Computed values

crystal; symmetry; case; functional; result
Cd3S2Se; P63mc; at 2 GPa; DFT (PBEsol); median optical excitation energy 5.170 eV
HfPtS3Te; P3m1; +4.5% uniaxial strain along [0001], other dimensions held; rev-vdW-DF2; "median optical excitation energy 2.642 eV; strain-induced change in total energy 3.444 meV/atom; uniaxial stress (tension positive) 1.070 GPa"